Ag4Cd2Sn2SOTe6 (#8)
functional: HSE06
computed min. direct gap: 0.228 eV